[HSE06 on r²SCAN+rVV10 geometries] 4-layer stack of MoSi2N4 in AbBcBbA BcCaCcB CaAbAaC BcCaCcB stacking, stacking notation starts at the bottom, capitals mark anions (remark: not checked against measurements): E_VBM(Γ) − E_vac (top side) = -5.734 eV, VBM weight on layer 1 from the bottom = 89 %, VBM weight on layer 2 from the bottom = 10 %, VBM weight on layer 3 from the bottom = 0.00 %, VBM weight on layer 4 from the bottom = 0.00 %, conduction band minimum at K relative to the top vacuum level = -3.620 eV
[binary-encounter-Bethe (BEB) theory on Hartree-Fock orbitals with an ωB97M-V threshold] gaseous IrCp(CO)(thf), name: carbonyl(cyclopentadienyl)(tetrahydrofuran)iridium (remark: not checked against measurements): total electron-impact ionization cross section at the peak = 31.4 Å², electron ionization (EI) cross-section peak energy = 78 eV
[r²SCAN on HSE06 geometries] magnesium oxide (MgO), substitutional Cu impurity at the Mg site (Cu_Mg), charge 0, spin 1/2, about D4h symmetry, nucleus: Cu with 6 O at 2.03 to 2.16 Å, part of the defect and with the most spin: atomic spin population (Voronoi partitioning) = 0.686 electrons
[r²SCAN+rVV10//rev-vdW-DF2] reaction MoHCp2Cl* + H* → MoCp2Cl* + H2* on Mo(110) (remark: this method puts whole depositions too far uphill; an adsorbate's ring lies on the surface, and has nearly left its metal): ΔrE for separately adsorbed species = 1.08 eV
[r²SCAN molecular dynamics] amorphous HfO2 with 6.7 OH per nm², recoil ejection of OH from the surface, kick along the outward normal to the group OH as a whole, which has 2 O-Hf bonds to the surface and whose O lies 1.41 Å below the highest atom, 1.19 nm² cell at 0 K, one trajectory after a recoil of 8.147 eV (remark: a learned potential made the glass): restoring force on OH at 59.66 fs = 0.23 eV/Å, restoring force on OH at 71.66 fs = 0.22 eV/Å, restoring force on OH at 83.66 fs = 0.24 eV/Å
[rev-vdW-DF2] CH3O adsorbed on Rh(211) precovered with 1.7 (MeCp) per nm², 1.78 nm² cell (remark: this method missed its lab check on clean surfaces; the layer has a lower arrangement that the search missed): formation energy E_f with respect to gaseous CH4, H2O and H2 = 0.49 eV
[transition-state theory on r²SCAN+rVV10] bare silicon (001) wafer surface, 2×1 reconstructed, reaction PH3(g) → PH2* + H* (dissociative adsorption) at neighbouring atoms of two dimers in one row (bare Ge and bare Ge), 2.36 nm² surface cell (remark: this method missed its lab check on barriers; a state with two lone dangling bonds may have a lower, spin-polarized form; the adsorbed state is at another site): log10 of the rate constant in s⁻¹ from the adsorbed state at 400 °C = 6.8, log10 of the rate constant in s⁻¹ from the adsorbed state at 600 °C = 8.1, log10 of the rate constant in s⁻¹ from the adsorbed state at 800 °C = 8.9, log10 of the rate constant in s⁻¹ from the adsorbed state at 1000 °C = 9.5
[r²SCAN on r²SCAN+rVV10 geometries] hydroxylated SnO2(110) surface of rutile carrying 4.7 terminal plus 4.7 bridging OH per nm², surface O atom (bonded to Sn, and to Si of the adsorbate; accepting an H bond from O; level with the adsorbate-free surface's top heavy atom) beside the adsorbed product of the step O-H* + Si2Cl6 → O-Si(SiCl3)Cl2* + HCl (SiCl3 = trichlorosilyl), adsorbed at a surface density of 0.78 × 10¹⁴ per cm² (remark: the product may have lower forms): atoms-in-molecules (AIM) charge on O in the ground state = -1.49 e, QTAIM charge of O in the presence of the core hole, including the hole's charge = -0.87 e
[r²SCAN + transition-state theory] H interstitial in amorphous Ga-Zn-O (Ga:Zn = 1:5), 150-atom supercell, sample 5 (remark: a learned potential made the glass; the activation energy is too high, to judge by measurements): log10(D [cm²/s]) (q = +1, T = 100 °C) = -16.6
[optB88-vdW//rev-vdW-DF2] SiH2CH3 adsorbed on Si-terminated tetragonal MoSi2(112) precovered with 19.4 Mo per nm², 1.24 nm² cell (remark: the same calculation in rev-vdW-DF2 missed its lab check on clean surfaces; the surface itself rearranges; the layer rearranges into a lower form than its reference; an adsorbed state may be short-lived): formation energy E_f with respect to gaseous CH4, SiH4 and H2 = -2.53 eV, E_ads − E_ads(clean surface), positive if weaker = -1.87 eV
[PBEsol on r²SCAN+rVV10 geometries] a shorted capacitor of polar (Pca21) Hf0.5Zr0.5O2 (001) between RuAl(110) electrodes, 8 cation planes thick, ordered alloy, CsCl-type RuAl strained to fit the film, abrupt single-domain model, polarization counted from cubic fluorite, with 1/2 N added for each outermost cation at its top interface, at the bottom electrode (remark: the same calculation in r2SCAN+rVV10 missed its lab check; includes any change in the interface's bonding): ferroelectric modulation of the electron barrier height (polarisation away from minus towards the electrode) = -0.06 eV
[HSE06 on r²SCAN geometries] bare p(2×2) buckled-dimer (100) surface of germanium modified by adding 3.1 HF per square nanometer, recoil ejection of F from the surface, momentum imparted along the outward normal to the topmost atom, F, held to the surface by 1 F-Ge bond, 1.28 nm² surface cell at 0 K (remark: the same calculation in r2SCAN missed its lab check on differences between elements' cohesive energies): unrelaxed removal energy of neutral F (all atoms fixed) = 4.69 eV
[RPBE//r²SCAN+rVV10] (100) ScF3 at the fivefold site, reaction Sc* + 3 F* + 3 CH3SH(g) → Sc vacancy + Sc(SCH3)3(g) + 3 HF(g) at a top Sc atom (originally bonded to 5 F), 1.62 nm² surface cell (remark: r2SCAN+rVV10 missed its lab check on which materials etch; includes a rearrangement of the surface; the vacancy's form may be peculiar to r2SCAN+rVV10): overall reaction energy, normalized per atom removed = 7.69 eV
[PBEsol on HSE06 geometries] gallium nitride (GaN), substitutional Os impurity at the Ga site (Os_Ga), charge 0, spin 1/2, about Cs symmetry, nucleus: Ga with 4 N at 1.95 to 1.96 Å, 3.21 Å from the atom with the most spin (remark: the isotropic part lacks core polarization): isotropic hyperfine parameter a(⁶⁹Ga) = 80.6 MHz, dipolar hyperfine coupling T(⁶⁹Ga) (A∥ = A_iso + 2T) = 2.47 MHz
[r²SCAN+rVV10] a single Ta adatom on Re(0001): shortest distance to an Re atom at the most stable adsorption site = 2.48 Å, Δz from the clean surface's topmost atom, at the most stable binding site = 1.92 Å, q_Bader at the most stable adsorption site = 0.61 e, absolute Hirshfeld spin moment of the adatom at its most stable site = 0.00 μ_B, ΔE(hcp − fcc) = 0.004 eV
[PW6B95-D3(BJ)//ωB97X-D3(BJ)] gas-phase reaction of Pt(CH3)2(COD) and SiH2I2 yielding Pt(CH3)(COD)I and SiH2ICH3, cod: 1,5-cyclooctadiene (remark: not checked against measurements; part of the path wasn't followed, so the barrier may be higher): H(TS) − ΣH(isolated starting reactants) at 298 K for step 2 of 2 on the singlet path = 63.8 kJ/mol
[PBEsol on HSE06 geometries] low quartz (silica), defect pair of a K interstitial and a substitutional C impurity at the Si site (K_i–C_Si), charge 0, spin 1/2, about C1 symmetry, nucleus: Si with 4 O at 1.60 to 1.64 Å, 2.67 Å from the atom with the most spin: atomic spin population (Voronoi partitioning) = 0.005 electrons
[LC-ωPBE-D3(BJ)/SMD//B3LYP-D4] splitting of Ge(SiH3)2(OH)-SiH3 (model cluster for SiGe) at its Ge–Si bond by the OH⁻ anion together with the N(CH3)4⁺ cation in aqueous medium, 3 additional explicit water molecules, 1 M preassociated etchant, associative pathway (remark: this method missed its lab check; the change with temperature is unreliable; ωB97M-V's barriers for Ge and SiGe are far above those from measured etch rates): common logarithm of the transition-state theory (TST) rate per bond per second with 1 molar pre-associated etchant at 80 °C = -2.7
[r²SCAN on PBEsol geometries] Ni2Al3 (P-3m1), C randomly substituted for Ni, c = 6.0/100 per lattice site, or 15% relative to Ni sites only (remark: many defects may have changed form on relaxing; a cell changed shape, which a film might not allow): approximate percentage of the projected density of states at EF on Al atoms = 18 %, approximate percentage of the projected density of states at EF on Ni atoms = 76 %, approximate percentage of the projected density of states at EF on C atoms = 6 %
[RPBE//r²SCAN+rVV10] a-Si3N4 with 4.3 NH2/nm² and 4.3 NH/nm², etch step (*N)SiF3 + HF(g) + H2O(g) → *NH + H2O(g) + SiF4(g) (HF breaking the last Si-N back bond, with H2O as the proton's relay; once the site has reacted with 2 HF), initial d(Si-F) = 1.58, 1.58, 1.58 Å and d(Si-N) = 1.67 Å at the reacting Si, 1.67 Å bond broken, cell area 1.16 nm² (remark: not checked against measurements; a proton is already shared or passed in the adsorbed state; one patch of a glass that a learned potential made; one site of one small amorphous model; the surface is metastable, as it has a lower form): coadsorption energy E_coads of both reactant molecules (negative = bound) = -0.67 eV
[DFT-HSE06] ordered Ga0.75Al0.25P (P-43m), Ti interstitial (Ti_i), atomically ordered alloy (remark: a lower state may be missing; this method missed its lab check on levels): 300 K emission peak width (FWHM) for capture of a CBM electron by the +2 charge state = 0.22 eV
[r²SCAN+rVV10] wurtzite GaN with 4.17% of the anions replaced by As, no applied stress or strain, Ga48N46As2 cell, mono-domain (remark: this method missed its lab check): d33 = 2.7 pm/V, d31 = -1.4 pm/V, d15 = -3.0 pm/V, effective thin-film piezoelectric constant d33,f, clamped in plane, along c = 2.06 pm/V
[r²SCAN+rVV10] one N2 molecule on free-standing graphene containing a divacancy with 4 N atoms substituted at its rim, physisorbed: centre-of-mass distance to the sheet's mid-plane = 2.74 Å, lateral COM distance from the defect centre = 0.23 Å, acute angle between the molecule's axis and the sheet's normal = 86 deg, molecular Bader charge = -0.01 e, smallest molecule–sheet N···N distance = 3.12 Å, shortest contact distance d_min from N in the molecule to C in the sheet = 3.34 Å
[harmonic transition-state theory on rev-vdW-DF2] reaction RuCl* → Ru* + Cl* on Ru/Si-terminated CsCl-type RuSi(110) precovered with 14.4 Si per nm², surface cell area 0.97 nm² (remark: this method missed its lab check on clean surfaces' barriers; an adsorbed state may be short-lived; the surface itself rearranges): decadic logarithm of the forward rate coefficient in s⁻¹ at 200 °C = 11.9, decadic logarithm of the forward rate coefficient in s⁻¹ at 300 °C = 12.0, decadic logarithm of the forward rate coefficient in s⁻¹ at 400 °C = 12.1
[DFT-HSE06] gallium phosphide (GaP), substitutional Os impurity at the Ga site (Os_Ga), S = 1/2 center, net charge 0, symmetry ~C3v: net unpaired spin on all gallium atoms combined = 0.19 electrons, net unpaired spin on all osmium atoms combined = 0.48 electrons, net unpaired spin on all phosphorus atoms combined = 0.33 electrons
[DFT-r2SCAN] OsAl (Pm-3m), I interstitial (I_i), minimum-energy configuration, I_Al plus kicked-out Al, I coordination 8 Os + 7 Al, off-lattice host Al: I LVM energy (lowest of 3 modes, fixed host) = 22 meV, I LVM energy (middle of 3 modes, fixed host) = 25 meV, highest of the three localised-mode energies of iodine (frozen host) = 27 meV
[DFT-r2SCAN] amorphous In2O3, 12 O atoms (those within 4 Å of the defect) at an O vacancy holding one H (charge +1; as H on metal; the missing O was bonded to 4 In; nearest metals In at 1.9 Å, In at 2.2 Å, In at 2.2 Å, In at 2.7 Å and In at 3.4 Å) (remark: not checked against measurements; a learned potential made the glass; without the cell's charged background, about 0.2 eV higher per unit of positive charge): average initial-state O 1s core-level binding energy shift relative to the same atoms in the defect-free structure = 0.09 eV
[r²SCAN+rVV10] one Ti atom on free-standing pristine monolayer h-BN, at 6% biaxial tension, at the transition state for passing through: E_def of the sheet = 10.11 eV
[r²SCAN-D4//ωB97X-D3(BJ)] gaseous VCp(OH)⁺, triplet, cation of: (cyclopentadienyl)(hydroxo)vanadium (remark: the singlet is spin-contaminated, so the true gap is probably about twice this): ΔE_elec(singlet − triplet) = 0.12 eV
[PBEsol ΔSCF on r²SCAN+rVV10 geometries] bare (111) slab of bixbyite-phase Y2O3, surface O atom (bonded to H and 3 Y; 0.2 Å above the adsorbate-free surface's top heavy atom) beside reacted MeOH (split into CH3O (on Y) and H (on O)), adsorbed at a surface density of 0.52 × 10¹⁴ per cm² (remark: its lab check passed, but had no case like this; other products may be lower): BE(O 1s) relative to E_vac of the surface prior to adsorption (single-line experimental calibration) = 536.53 eV, O 1s chemical shift referenced to the substrate's own O 1s line = 2.49 eV
[DFT-HSE06] tantalum substituted on the Hf sublattice and paired with a neighbouring S vacancy in free-standing 1T-HfS2 monolayer (remark: such sites, shapes and spins missed their lab check): net spin magnetic moment (q = 0) = 3 μ_B, nearest-neighbour Ta–S distance in charge state 0 = 2.36 Å, Bader charge of the Ta atom in charge state 0 = 1.74 e, nearest-neighbour Ta–S distance in charge state -1 = 2.36 Å, Bader charge of the Ta atom in charge state -1 = 1.64 e, net spin magnetic moment (q = -2) = 3 μ_B
[HSE06 on r²SCAN geometries] glassy Ga2O3, O atom (bonded to 3 Ga at 1.84 to 2.10 Å) (the lower in coupling of 2 such), pristine, quenched model 7 (remark: such values missed their lab check; a learned potential made the glass): ¹⁷O quadrupole coupling C_Q (eQV_zz/h) = 4.46 MHz